DFT results

Formula & Space group & Case & Theory & Theoretical energy gap [eV] \\
\hline
rhombohedral BaBiO$_{3}$ & - & +1.6% uniaxial strain along [0001], other dimensions held & rMS-RPBEl & 0.0 \\
Cd1 Hg2 Te4 Zn1 & R3m & - & PBE0 & 1.2 \\
Al4 In1 P5 & I$\bar{4}$m2 & - & DD-r²SCANH & 2.5 \\
Al2 Bi1 In3 P4 & R3m & - & M05 & 0.9 \\